First-principles data

As₄HfNi₂Pd₂TiZr (Pm) was studied in r2SCAN meta-GGA, where its As 4p orbital occupancy per atom equals 3.8 and its occupied As 4p band center relative to the Fermi level equals -4.36 eV.

O₈RhS₂Tl (C2/m) was studied in r2SCAN meta-GGA, where its electron band mass equals 1.70 m0.

Within r2SCAN meta-GGA, Ti4Sn2N (I4/mmm) is found to have a Fermi-level density of states of 0.74 per eV per atom.

HfRhTi₂ (Immm) was studied in r2SCAN meta-GGA, where its mean net atomic charge of Hf from Bader analysis equals 0.79 e, its mean net atomic charge of Ti from Bader analysis equals 0.70 e and its mean net atomic charge of Rh from Bader analysis equals -2.19 e.

Al₄CoHf (Pmma) was studied in r2SCAN meta-GGA, where its Hf 5d orbital occupancy per atom equals 3.2, its occupied Hf 5d band center relative to the Fermi level equals -2.59 eV, its Co 3d orbital occupancy per atom equals 8.1, its occupied Co 3d band center relative to the Fermi level equals -2.30 eV, its Al 3p orbital occupancy per atom equals 2.2 and its occupied Al 3p band center relative to the Fermi level equals -4.26 eV.

As₂BiFeO₈ (I4̄m2) was studied in r²SCAN+U, where its mean net atomic charge of Bi from Bader analysis equals 2.16 e, its mean net atomic charge of Fe from Bader analysis equals 2.04 e, its mean net atomic charge of As from Bader analysis equals 2.80 e and its mean net atomic charge of O from Bader analysis equals -1.22 e.

Bi₂O₉Ra₃Sr (P3̄m1) was studied in r2SCAN meta-GGA, where its energy above the ground-state hull equals 0.0 meV per atom, its cohesive energy equals 4.56 eV per atom, its crystallographic density Dx equals 8.60 g/cm^3 and its formation energy per atom including spin-orbit coupling equals -2.077 eV per atom.

Within r2SCAN meta-GGA, Mg₃Rh₄Si (R3̄m) is found to have a Fermi-level density of states of 0.29 per eV per atom.